Computed values

We ran DFT-r2SCAN on La$_3$Pd$_2$Cu (space group P4/mmm) and found that its La 5d orbital occupancy per atom is 2.2, its La 5d-band center vs. E$_F$ (occupied states) is -2.17 eV, its La 4f orbital occupancy per atom is 0.2, its La 4f-band center vs. E$_F$ (occupied states) is -1.93 eV, its Pd 4d orbital occupancy per atom is 9.2 and its Pd 4d-band center vs. E$_F$ (occupied states) is -3.27 eV. When LaRuZn$_2$ (space group Pnma) is calculated with DFT-r2SCAN, the Zn 3d orbital occupancy per atom is 9.9 and the Zn 3d-band center vs. E$_F$ (occupied states) is -7.18 eV. We ran DFT-r2SCAN on HfZr2Pd2Cu2As4 (space group Pm) and found that its Hf 5d orbital occupancy per atom is 3.0, its Hf 5d-band center vs. E$_F$ (occupied states) is -3.24 eV, its Zr 4d orbital occupancy per atom is 3.1, its Zr 4d-band center vs. E$_F$ (occupied states) is -2.96 eV, its Pd 4d orbital occupancy per atom is 9.2 and its Pd 4d-band center vs. E$_F$ (occupied states) is -3.75 eV. We ran DFT-r2SCAN on Ag$_4$AuZn$_3$ (space group Pmm2) and found that its Ag 4d orbital occupancy per atom is 9.9, its Ag 4d-band center vs. E$_F$ (occupied states) is -5.05 eV, its Au 5d orbital occupancy per atom is 9.8, its Au 5d-band center vs. E$_F$ (occupied states) is -4.68 eV, its Zn 3d orbital occupancy per atom is 10 and its Zn 3d-band center vs. E$_F$ (occupied states) is -7.76 eV. We ran DFT-r2SCAN on antifluorite Li2S (space group Fm-3m) and found that its S 3p orbital occupancy per atom is 5.4 and its normalized first moment of the occupied S 3p projected density of states about the VBM is -1.30 eV. We ran r2SCAN+rVV10 on C$_{11}$H$_{15}$ClN$_4$O (space group P$\bar{1}$) and found that its N 2p orbital occupancy per atom is 3.9, its normalized first moment of the occupied N 2p projected density of states about the VBM is -4.54 eV, its Cl 3p orbital occupancy per atom is 5.1 and its normalized first moment of the occupied Cl 3p projected density of states about the VBM is -3.38 eV. When SrIn$_7$Sn$_4$ (space group P$\bar{1}$) is calculated with DFT-r2SCAN, the Sn 5p orbital occupancy per atom is 2.6 and the Sn 5p-band center vs. E$_F$ (occupied states) is -2.78 eV. We ran r2SCAN+rVV10 on BaPd$_2$Bi$_2$ (space group I4/mmm) and found that its Ba 5p orbital occupancy per atom is 6.0, its Ba 5p-band center vs. E$_F$ (occupied states) is -13.82 eV, its Pd 4d orbital occupancy per atom is 9.4, its Pd 4d-band center vs. E$_F$ (occupied states) is -2.91 eV, its Bi 6s orbital occupancy per atom is 1.8 and its Bi 6s-band center vs. E$_F$ (occupied states) is -11.28 eV. When Ni$_2$Si (space group Pnma) is calculated with DFT-r2SCAN, the Ni 3d orbital occupancy per atom is 8.9, the Ni 3d-band center vs. E$_F$ (occupied states) is -2.56 eV, the Si 3p orbital occupancy per atom is 3.1 and the Si 3p-band center vs. E$_F$ (occupied states) is -5.16 eV. We ran DFT-r2SCAN on Mn₂YSi₂C (space group P4/mmm, no. 123) and found that its C 2p orbital occupancy per atom is 3.3 and its C 2p-band center vs. E$_F$ (occupied states) is -4.25 eV. When Hf$_4$AuAlN$_2$ (space group P$\bar{6}$m2) is calculated with DFT-r2SCAN, the N 2p orbital occupancy per atom is 4.0 and the N 2p-band center vs. E$_F$ (occupied states) is -5.67 eV. When Sc(H$_2$PO$_4$)$_3$ (space group R3c) is calculated with DFT-r2SCAN, the Sc 3d orbital occupancy per atom is 1.1, the normalized first moment of the occupied Sc 3d projected density of states about the VBM is -3.20 eV, the H 1s orbital occupancy per atom is 0.3, the normalized first moment of the occupied H 1s projected density of states about the VBM is -7.53 eV, the P 3p orbital occupancy per atom is 1.1 and the normalized first moment of the occupied P 3p projected density of states about the VBM is -5.14 eV.